First-principles data

WC gives FeCoGa [P63/mmc] a density of states N(E) averaged over approximately EF ± 0.2 eV of 0.766 states/eV per atom, a spin polarisation of the electronic states near the Fermi level of -36.94 % and a maximum site-projected spin moment of 2.279 Bohr magnetons.
r2SCAN gives MgYPd [P-62m] a density of states N(E) averaged over approximately EF ± 0.2 eV of 0.757 states/eV per atom.
PBEsol predicts that Hg2AgSb [Amm2] has a density of states N(E) averaged over approximately EF ± 0.2 eV of 0.154 states/eV per atom and an average vF of 8.052 10⁵ m/s.
PBEsol gives VRu5 [Cmmm] a density of states N(E) averaged over approximately EF ± 0.2 eV of 1.107 states/eV per atom.
PBEsol predicts that Fe2Co3Pt [P-3m1] (uniaxial strain ε = -1.2% along [0001]) has a density of states N(E) averaged over approximately EF ± 0.2 eV of 0.924 states/eV per atom, a spin polarisation of the electronic states near the Fermi level of -49.58 %, a maximum site-projected spin moment of 2.643 Bohr magnetons, an E(ε) − E(0) of 2.298 meV/atom and a uniaxial stress (tension positive) of -4.914 GPa.
LDA predicts that Zr5Ru4Co [P4/mmm] (P = 6 GPa) (remark: doubtful) has a density of states N(E) averaged over approximately EF ± 0.2 eV of 0.477 states/eV per atom.
LDA gives Pt5Ag [Cmmm] a density of states N(E) averaged over approximately EF ± 0.2 eV of 1.157 states/eV per atom.
LDA predicts that Al4N2AsSb [P3m1] has a density of states N(E) averaged over approximately EF ± 0.2 eV of 0.215 states/eV per atom.